- Pb3SSnTe3 [R3m, No. 160], +2% uniaxial strain along [0001]: HSE06 volume per atom 32.2 A^3/atom
- Al2Ga3InP6 [Pmm2, No. 25]: r2SCAN volume per atom 21.2 A^3/atom
- C4HfSi3 [Amm2, No. 38]: PET-OMAD-S (machine-learned potential) volume per atom 11.7 A^3/atom
- RuPt3 [Pmmm]: r2SCAN volume per atom 14.8 A^3/atom
- HfPt2S6 [R-3, No. 148]: optB86b-vdW volume per atom 20.2 A^3/atom
- CaS3Sn2 [I4/mmm, No. 139], +0.5% uniaxial strain along [100]: PBEsol volume per atom 23.5 A^3/atom
- NbCoSi [F-43m]: PET-OMat-S (machine-learned potential) volume per atom 15.0 A^3/atom
- GeLaRu2Si [I4mm, No. 107]: r2SCAN+rVV10 volume per atom 18.1 A^3/atom
- CdCu2S2Se2Ti [Fmm2, No. 42]: HISS volume per atom 21.8 A^3/atom
- InAlB2P4 [Pm]: PET-OMat-S (machine-learned potential) volume per atom 17.2 A^3/atom
- Au2SiBi2 [P21/m]: HSE06 volume per atom 25.1 A^3/atom
- ordered Ge0.5Si0.5C [R3m, No. 160], at 5 GPa: r2SCAN volume per atom 11.3 A^3/atom
- AsBiNbTa [Pc, No. 7]: optB88-vdW volume per atom 21.0 A^3/atom
- BiFeO4 [Cmmm, No. 65]: HSE06 volume per atom 11.9 A^3/atom
- RbAlSi [P63/mmc]: PBEsol volume per atom 29.7 A^3/atom
- CNbW [P3m1, No. 156]: PET-MAD-S 1.6 (machine-learned potential) volume per atom 13.2 A^3/atom